WO3 (R-3c) by HSE06 hybrid DFT -> theoretical bandgap energy 2.13 eV; vs measured: WO3 (P21/c): band gap = 2.7 eV
cubic La2Si2O7 (Fd-3m, No. 227) by DFT (PBEsol) -> theoretical bandgap energy 4.08 eV
C6H11NO5 (P1), +1.5% uniaxial strain along [010] by HSE06+D3(BJ) -> theoretical bandgap energy 6.63 eV
orthorhombic CoNiInSb (Pmma, No. 51), biaxial ε_∥ = +1.5%, (100) plane by r2SCAN meta-GGA -> theoretical bandgap energy 0.00 eV